DFT results

Sc3AuIn2 in P4/mmm
functional: hybrid DFT (HSE06)
density of states within about 0.2 eV of the Fermi level: 0.506 states/eV per atom

half-Heusler HfRuSb, neutral missing Hf atom, cell size N_atoms = 24
functional: SOGGA
density of states within about 0.4 eV of the Fermi level: 0.819 states/eV per atom

Nb3B2 in P4/mbm, N substituting for B, 1 in 12
functional: hybrid DFT (HSE06)
substitution energy: 1.32 eV

intermetallic MgSc4PtCu2 (10-10) surface in R-3m, #166, 5.4 Å thick layer
functional: hybrid DFT (HSE06)
density of states within about 0.2 eV of the Fermi level: 0.636 states/eV per atom